Simulation summary

[vdW-DF-cx] PtTeO₃ (P2₁/m, monoclinic): D_calc = 8.09 g/cm^3, energy above the convex hull of competing phases = 123 meV atom⁻¹
[r²SCAN+U] Fe₁₁O₁₇ (C2/c, monoclinic): D_calc = 5.19 g/cm^3, energy above the convex hull of competing phases = 34 meV atom⁻¹
[r²SCAN] ReW₂ (I4/mmm, tetragonal): D_calc = 19.67 g/cm^3, energy above the convex hull of competing phases = 55 meV atom⁻¹, D(EF) = 0.62 per eV per atom
[r²SCAN] RuCoFe₃Mn₃Zr₄ (P3m1, trigonal): D_calc = 7.64 g/cm^3, energy above the convex hull of competing phases = 67 meV atom⁻¹, atomisation energy per atom = 5.01 eV per atom, D(EF) = 0.64 per eV per atom
[r²SCAN] Mg7Ge9O24 (P2): D_calc = 4.47 g/cm^3, energy above the convex hull of competing phases = 41 meV atom⁻¹, atomisation energy per atom = 5.10 eV per atom
[r²SCAN] Sc₄N₃ (R3̄m, rhombohedral): D_calc = 3.94 g/cm^3, energy above the convex hull of competing phases = 12 meV atom⁻¹, atomisation energy per atom = 6.22 eV per atom, D(EF) = 0.25 per eV per atom
[r²SCAN] tantalum digermanide (P6₂22, hexagonal): D_calc = 11.26 g/cm^3, energy above the convex hull of competing phases = 26 meV atom⁻¹, atomisation energy per atom = 5.44 eV per atom, D(EF) = 0.39 per eV per atom [expt.: density 11.28 g/cm³ (CrSi2 type, pycnometric)]
[r²SCAN] Au2Hf3Zr4N6 (I4mm): D_calc = 10.78 g/cm^3, energy above the convex hull of competing phases = 189 meV atom⁻¹, atomisation energy per atom = 6.68 eV per atom, D(EF) = 0.41 per eV per atom
[r²SCAN] Cs2As3 (Fddd): D_calc = 4.02 g/cm^3, energy above the convex hull of competing phases = -37 meV atom⁻¹, atomisation energy per atom = 2.58 eV per atom
[r²SCAN] YAlO3 (Pnma): D_calc = 5.35 g/cm^3, energy above the convex hull of competing phases = -1 meV atom⁻¹, atomisation energy per atom = 6.88 eV per atom [expt.: density 5.37 g/cm³ (298 K, Ce-activated)]
[r²SCAN+D4] SbSe₂ (C2/m, monoclinic): D_calc = 5.58 g/cm^3, energy above the convex hull of competing phases = -1 meV atom⁻¹
[r²SCAN] AlNbScLi (F4̄3m, cubic): D_calc = 4.05 g/cm^3, energy above the convex hull of competing phases = 267 meV atom⁻¹, atomisation energy per atom = 3.91 eV per atom, D(EF) = 0.64 per eV per atom
[r²SCAN+rVV10] Al₆In₈ZnSiP₁₆ (P4̄, tetragonal): D_calc = 3.85 g/cm^3, energy above the convex hull of competing phases = 17 meV atom⁻¹, atomisation energy per atom = 3.83 eV per atom
[r²SCAN+U] WAl₂O₆ (P4₂/mnm, tetragonal): D_calc = 6.40 g/cm^3, energy above the convex hull of competing phases = 4 meV atom⁻¹
[r²SCAN+rVV10] W₃NaSe₃ (P6₃/m, hexagonal): D_calc = 9.19 g/cm^3, energy above the convex hull of competing phases = 83 meV atom⁻¹, atomisation energy per atom = 5.43 eV per atom
[r²SCAN+rVV10] ordered Sn₀.₇₅Ge₀.₂₅Se (Pmc2₁, orthorhombic): D_calc = 5.85 g/cm^3, energy above the convex hull of competing phases = 11 meV atom⁻¹, atomisation energy per atom = 3.54 eV per atom
[r²SCAN] ZrSc₂C (R3̄m, rhombohedral): D_calc = 4.16 g/cm^3, energy above the convex hull of competing phases = 197 meV atom⁻¹, atomisation energy per atom = 5.66 eV per atom, D(EF) = 0.65 per eV per atom
[r²SCAN+rVV10] Hf₃Rb₄Te₈ (R3̄m, rhombohedral): D_calc = 6.01 g/cm^3, energy above the convex hull of competing phases = 86 meV atom⁻¹, atomisation energy per atom = 3.95 eV per atom
[r²SCAN] ordered W₂Ge₀.₅Si₂.₅ (Pmma, orthorhombic): D_calc = 11.34 g/cm^3, energy above the convex hull of competing phases = 32 meV atom⁻¹, atomisation energy per atom = 6.11 eV per atom, D(EF) = 0.12 per eV per atom
[r²SCAN+rVV10] Ta14W14O76Te (R3): D_calc = 6.52 g/cm^3, energy above the convex hull of competing phases = 77 meV atom⁻¹, atomisation energy per atom = 6.89 eV per atom
[PBEsol] Hf₅Ca₃C₅O₃ (P4/mmm, tetragonal): D_calc = 9.18 g/cm^3, energy above the convex hull of competing phases = 73 meV atom⁻¹, D(EF) = 0.09 per eV per atom
[r²SCAN] LiAsTeO6 (R3): D_calc = 5.68 g/cm^3, energy above the convex hull of competing phases = 107 meV atom⁻¹, atomisation energy per atom = 3.91 eV per atom
[r²SCAN+D4] MoV₆Se₁₄ (P6₃/m, hexagonal): D_calc = 5.73 g/cm^3, energy above the convex hull of competing phases = 24 meV atom⁻¹
[r²SCAN] Au₂CoFe₆ (I4/mmm, tetragonal): D_calc = 11.14 g/cm^3, energy above the convex hull of competing phases = 24 meV atom⁻¹, atomisation energy per atom = 4.43 eV per atom, D(EF) = 0.50 per eV per atom
[r²SCAN] Ni₁₄La₄Br (Cmmm, orthorhombic): D_calc = 7.45 g/cm^3, energy above the convex hull of competing phases = 84 meV atom⁻¹, atomisation energy per atom = 4.64 eV per atom, D(EF) = 0.61 per eV per atom
[PBEsol] Hf8Tl2Al2N5 (P-3m1): D_calc = 12.44 g/cm^3, energy above the convex hull of competing phases = 33 meV atom⁻¹, D(EF) = 0.25 per eV per atom
[r²SCAN+rVV10] Os2As3Se (C2/m): D_calc = 10.87 g/cm^3, energy above the convex hull of competing phases = 40 meV atom⁻¹, atomisation energy per atom = 5.11 eV per atom
[r²SCAN] Sn₂Ta₄GeC₂ (P6̄m2, hexagonal): D_calc = 12.07 g/cm^3, energy above the convex hull of competing phases = 108 meV atom⁻¹, atomisation energy per atom = 6.75 eV per atom, D(EF) = 0.28 per eV per atom
[r²SCAN] Fe₂Mn₂BSb₂ (I4/m, tetragonal): D_calc = 7.66 g/cm^3, energy above the convex hull of competing phases = 146 meV atom⁻¹, atomisation energy per atom = 3.96 eV per atom, D(EF) = 0.49 per eV per atom
[r²SCAN] Ti2SiB2 (P-6m2): D_calc = 4.28 g/cm^3, atomisation energy per atom = 6.17 eV per atom, D(EF) = 0.228 per eV per atom
[r²SCAN] ZrIn₄Lu₁₅N₂₀ (R3m, rhombohedral): D_calc = 10.98 g/cm^3, energy above the convex hull of competing phases = 40 meV atom⁻¹, atomisation energy per atom = 6.04 eV per atom, D(EF) = 0.07 per eV per atom
[r²SCAN] AgAlCl4 (Cmmm): D_calc = 3.35 g/cm^3, energy above the convex hull of competing phases = 102 meV atom⁻¹, atomisation energy per atom = 3.27 eV per atom